Calculations on F6HfMg (space group C2/m) (on the lattice of MgTiF6) with r2SCAN yield a mean nearest-neighbor separation of 1.951 angstrom and a mean bond length between the Hf site and its 6 nearest neighbours of 1.990 angstrom.

Calculations on Ge3SSeSn3Te4 (space group Cm) with PBEsol (remark: doubtful: the cells may differ in a second way, such as a distortion that only some of them made, so their differences needn't come from the stated change) yield a mean nearest-neighbor separation of 2.784 angstrom, a cell parameter a of 22.15 angstrom, a lattice parameter c of 7.300 angstrom and a Se–neighbour distance averaged over the 3 closest atoms of 2.808 angstrom.

Calculations on monoclinic hafnium dioxide (space group P21/c) (+3% uniaxial strain along [001], other dimensions held) with r2SCAN (remark: doubtful: two programs disagree under PBEsol) yield a mean nearest-neighbor separation of 2.070 angstrom and a distance from oxygen to the closest atom in its first coordination shell of 2.036 angstrom.

With r2SCAN+D3(BJ), we obtain for S2Se2TiW (space group P-6m2) (on the lattice of WNbS2Se2) a mean nearest-neighbor separation of 2.477 angstrom and a mean bond length between the Ti site and its 6 nearest neighbours of 2.517 angstrom.

With r2SCAN, we obtain for In3Rh2 (space group P-3m1) (-2.4% uniaxial strain along [0001], other dimensions held) a mean nearest-neighbor separation of 2.675 angstrom, a distance from indium to the closest atom in its first coordination shell of 2.666 angstrom and a longest center-to-vertex distance in the In coordination polyhedron of 3.207 angstrom.

With r2SCAN, we obtain for CdPbSe4Sn2 (space group P2/m) (+1.6% biaxial strain in the (001) plane, other dimensions held) a mean nearest-neighbor separation of 2.991 angstrom, a distance from cadmium to the closest atom in its first coordination shell of 2.957 angstrom and a longest center-to-vertex distance in the Cd coordination polyhedron of 2.958 angstrom.

With r2SCAN+D3(BJ), we obtain for P2Te5 (space group C2/m) (on the lattice of As2Te5) a mean nearest-neighbor separation of 2.627 angstrom and a mean bond length between the P site and its 3 nearest neighbours of 2.581 angstrom.

With r2SCAN, we obtain for RuIn3 (space group P42/mnm) (+2.4% uniaxial strain along [110], other dimensions held) a mean nearest-neighbor separation of 2.692 angstrom, a distance from indium to the closest atom in its first coordination shell of 2.658 angstrom and a longest center-to-vertex distance in the In coordination polyhedron of 2.804 angstrom.

Calculations on LiNiRhSc (space group F-43m) (on the lattice of ScRhNiZn) with r2SCAN yield a mean nearest-neighbor separation of 2.637 angstrom and a mean bond length between the Li site and its 8 nearest neighbours of 2.637 angstrom.

Calculations on matlockite-type BaFCl (space group P4/nmm) (+3.6% shear strain between [001] and [110]) with r2SCAN yield a mean nearest-neighbor separation of 2.835 angstrom, a distance from chlorine to the closest atom in its first coordination shell of 3.228 angstrom and a longest center-to-vertex distance in the Cl coordination polyhedron of 3.388 angstrom.

With r2SCAN+D3(BJ), we obtain for diarsenic trisulfide (As2S3) (space group Pnma) (on the lattice of Sb2S3) a mean nearest-neighbor separation of 2.288 angstrom and a first-shell ⟨d⟩ at the As site of 2.492 angstrom.

Calculations on SnGe (space group P63mc) (+1% uniaxial strain along [0001], other dimensions held) with r2SCAN yield a mean nearest-neighbor separation of 2.655 angstrom, a distance from germanium to the closest atom in its first coordination shell of 2.655 angstrom and a longest center-to-vertex distance in the Ge coordination polyhedron of 2.681 angstrom.

With r2SCAN, we obtain for BaCu3Pd2 (space group P6/mmm) (on the lattice of BaNi2Cu3) a mean nearest-neighbor separation of 2.574 angstrom and a mean bond length between the Pd site and its 6 nearest neighbours of 2.484 angstrom.

With r2SCAN, we obtain for Cu3Pt (space group R-3m) (on the lattice of Cu3Ni) a mean nearest-neighbor separation of 2.439 angstrom and a mean bond length between the Pt site and its 8 nearest neighbours of 2.439 angstrom.

With r2SCAN, we obtain for La4S3SeTe3 (space group C2) (on the lattice of Y4Te3SeS3) a mean nearest-neighbor separation of 2.799 angstrom and a mean bond length between the La site and its 7 nearest neighbours of 2.979 angstrom.

With r2SCAN, we obtain for BaSrCu3O5 (space group Amm2) (-3% biaxial strain in the (001) plane, other dimensions held) a mean nearest-neighbor separation of 2.032 angstrom, a distance from oxygen to the closest atom in its first coordination shell of 1.854 angstrom and a longest center-to-vertex distance in the O coordination polyhedron of 2.003 angstrom.

Calculations on GaNiV (space group I4mm) (on the lattice of VRuGa) with r2SCAN yield a mean nearest-neighbor separation of 2.545 angstrom and a mean bond length between the Ni site and its 14 nearest neighbours of 2.757 angstrom.

Calculations on CMn2 (space group P-3m1) (on the lattice of CV2) with r2SCAN yield a mean nearest-neighbor separation of 1.998 angstrom and a mean bond length between the Mn site and its 3 nearest neighbours of 1.998 angstrom.

With r2SCAN, we obtain for 8H-zinc(II) sulfide (+1.6% biaxial strain in the (11-20) plane, other dimensions held) a mean nearest-neighbor separation of 2.355 angstrom, a distance from zinc to the closest atom in its first coordination shell of 2.355 angstrom and a longest center-to-vertex distance in the Zn coordination polyhedron of 2.367 angstrom.

With r2SCAN, we obtain for half-Heusler AuScSn (space group F-43m) (-3% uniaxial strain along [001], other dimensions held) a mean nearest-neighbor separation of 2.774 angstrom, a distance from gold to the closest atom in its first coordination shell of 2.774 angstrom and a longest center-to-vertex distance in the Au coordination polyhedron of 2.774 angstrom.

With PBEsol, we obtain for lithium zinc arsenide (LiZnAs) (space group F-43m) (on the lattice of LiZnP) a mean nearest-neighbor separation of 2.451 angstrom and a mean bond length between the As site and its 8 nearest neighbours of 2.451 angstrom.

With r2SCAN, we obtain for Al2AsGaInSb3 (space group Amm2) (on the lattice of Al2InGaPSb3) a mean nearest-neighbor separation of 2.599 angstrom and a mean bond length between the As site and its 4 nearest neighbours of 2.552 angstrom.

Calculations on GePb2Te3 (space group C2/m) (on the lattice of GeSn2Te3) with PBEsol yield a mean nearest-neighbor separation of 3.046 angstrom and a mean bond length between the Pb site and its 6 nearest neighbours of 3.152 angstrom.

With r2SCAN+D3(BJ), we obtain for GaInS2Se (space group Cmc21) (-2.25% uniaxial strain along [010], other dimensions held) a mean nearest-neighbor separation of 2.349 angstrom, a distance from sulfur to the closest atom in its first coordination shell of 2.228 angstrom and a longest center-to-vertex distance in the S coordination polyhedron of 2.705 angstrom.